{"compound": "CaZn2GaSi", "space_group": "I-4m2", "system": "Cd(Ga) center, 1 in 5", "method": "AM05", "remark": "doubtful: it includes the strain energy of another functional's geometry", "substitution energy E_sub [eV]": 0.4}
{"compound": "Pb2SeTe", "space_group": "R3m", "method": "LDA", "formation energy [eV per atom]": -0.4}
{"compound": "Ga3AlN3As", "space_group": "Cm", "system": "F(i)[0] center, 32-atom cell, from the pure elements", "method": "r2SCAN+D3(BJ)-ATM", "E_f [eV]": -2.4}
{"compound": "Ca2BeN2", "space_group": "I4/mmm", "system": "(100) facet, 3.5 Å film", "method": "PBEsol", "ionization potential (IP) [eV]": 1.8}